The (11-20) surface of InAlAsBi in R3m (20.1 Å film) was studied in r²SCAN+D3(BJ), where its surface formation energy equals 0.62 J/m².

The (010) surface of orthorhombic BaI2 in Pnma (10.9 Å film) was studied in GGA-PBE, where its surface formation energy equals 0.05 J/m².

A (11-20)-oriented surface of ScInO₃ in R3c, #161 (8.1 Å thick) was studied in SevenNet-l3i5 (machine-learned potential), where its surface formation energy equals 1.24 J/m².

Within GGA-PBE, a (010)-oriented surface of TiIrO₄ in Cmmm, #65 (9.7 Å thick) (remark: doubtful: it includes the strain energy of another functional's geometry) is found to have a surface formation energy of 0.92 J/m².

The (11-20) surface of wurtzite MgO in P63mc (6.6 Å film) was studied in GGA-PBE, where its surface formation energy equals 1.32 J/m². In experiments on MgO (Fm-3m), the mean surface energy is 1 J/m² (298 K).

The (001) surface of B20 PtAl in P213 (4.9 Å film) was studied in GGA-PBEsol (remark: doubtful: it includes the strain energy of another functional's geometry), where its surface formation energy equals 1.81 J/m².

Within LAK, a (010)-oriented surface of Ta₂O₅ in Cmmm, #65 (19.5 Å thick) (remark: doubtful: it includes the strain energy of another functional's geometry) is found to have a surface formation energy of 0.75 J/m².

The (11-20) surface of AlB2-type HfB2 in P6/mmm (9.4 Å film) was studied in LDA (remark: doubtful: it includes the strain energy of another functional's geometry), where its surface formation energy equals 4.22 J/m².

Within MACE-MPA-0 (machine-learned potential), a (100)-oriented surface of ZrSe₂ in P2₁/c, #14 (6.4 Å thick) is found to have a surface formation energy of 0.08 J/m².

A (001)-oriented surface of Ni₃Al₄ in C2/m, #12 (13.7 Å thick) was studied in AM05 (remark: doubtful: it includes the strain energy of another functional's geometry), where its surface formation energy equals 1.73 J/m².

Within PBE+D3(BJ), a (11-20)-oriented surface of ordered Mg₀.₂₅Zn₀.₇₅O in P3m1, #156 (8.1 Å thick) (remark: doubtful: it includes the strain energy of another functional's geometry) is found to have a surface formation energy of 1.54 J/m².

The (110) surface of IrCo2Ga3 in P4/mmm (6.2 Å film) was studied in GGA-PBEsol, where its surface formation energy equals 1.66 J/m².

A (11-20)-oriented surface of ordered ZnS₀.₂₅Se₀.₇₅ in R3m, #160 (9.8 Å thick) was studied in GGA-PBEsol, where its surface formation energy equals 0.42 J/m².

A (110)-oriented surface of ordered Mg₀.₅Cd₀.₅Te in I-42d, #122 (4.6 Å thick) was studied in LDA (remark: doubtful: it includes the strain energy of another functional's geometry), where its surface formation energy equals 0.40 J/m².

Within GGA-PBEsol, a (001)-oriented surface of NaCl-type SnSe (8.9 Å thick) is found to have a surface formation energy of 0.30 J/m².

Within MACE-MPA-0 (machine-learned potential), the (110) surface of chalcopyrite ZnGeAs2 in I-42d (5.9 Å film) is found to have a surface formation energy of 0.55 J/m².

A (110)-oriented surface of TiNbSi₄ in F222, #22 (4.2 Å thick) was studied in PET-MAD-S 1.6 (machine-learned potential), where its surface formation energy equals 2.01 J/m².

Within vdW-DF-cx, a (001)-oriented surface of HfGa2-type TiAl₂ (18.2 Å thick) (remark: doubtful: it includes the strain energy of another functional's geometry) is found to have a surface formation energy of 1.96 J/m².

Within rSCAN, a (11-20)-oriented surface of CuInSTe in R3m, #160 (4.2 Å thick) (remark: doubtful: it includes the strain energy of another functional's geometry) is found to have a surface formation energy of 0.23 J/m².

A (100)-oriented surface of ScCu₂PS₂ in I4/mmm, #139 (7.3 Å thick) was studied in GGA-PBEsol, where its surface formation energy equals 0.84 J/m².

The (010) surface of AlGaPAs in Pmc21 (13.6 Å film) was studied in MS2 (remark: doubtful: it includes the strain energy of another functional's geometry), where its surface formation energy equals 0.67 J/m².

Within WC, a (010)-oriented surface of Ta₃CN₂ in Amm2, #38 (9.2 Å thick) (remark: doubtful: it includes the strain energy of another functional's geometry) is found to have a surface formation energy of 3.60 J/m².

Within GGA-PBEsol, the (0001) surface of beta-Si3N4 in P63/m (7.3 Å film) is found to have a surface formation energy of 2.88 J/m². Measurements on Si3N4 (phase not stated) find a mean surface energy of 1.8 J/m² (clean powder).

A (10-10)-oriented surface of HfTa₂C₃ in P-3m1, #164 (8.3 Å thick) was studied in GGA-PBEsol, where its surface formation energy equals 4.05 J/m².

The (11-20) surface of Ga3As2Sb in P3m1 (8.4 Å film) was studied in GGA-PBE, where its surface formation energy equals 0.46 J/m².

A (100)-oriented surface of Ni₃Fe in Pmmn, #59 (4.1 Å thick) was studied in GGA-PBE, where its surface formation energy equals 1.98 J/m².

A (110)-oriented surface of zinc blende InSb (9.4 Å thick) was studied in SevenNet-0 (machine-learned potential), where its surface formation energy equals 0.32 J/m².

Within GGA-PBEsol, a (001)-oriented surface of WC in Cmcm, #63 (5.9 Å thick) is found to have a surface formation energy of 3.56 J/m². When WC (P-6m2) is measured, the mean surface energy is 2.8 J/m².

Within PET-OMat-S (machine-learned potential), the (11-20) surface of Pt2Si3 in P63/mmc (5.9 Å film) is found to have a surface formation energy of 1.12 J/m².

Within GGA-PBEsol, a (110)-oriented surface of antifluorite Na₂Se in Fm-3m, #225 (9.7 Å thick) (remark: doubtful: it includes the strain energy of another functional's geometry) is found to have a surface formation energy of 0.36 J/m².

Within GGA-PBEsol, the (110) surface of TiCo2Al in P4/mmm (8.3 Å film) is found to have a surface formation energy of 2.00 J/m².

Within WC, the (11-20) surface of GaInO3 in R3c (5.3 Å film) (remark: doubtful: it includes the strain energy of another functional's geometry) is found to have a surface formation energy of 1.26 J/m².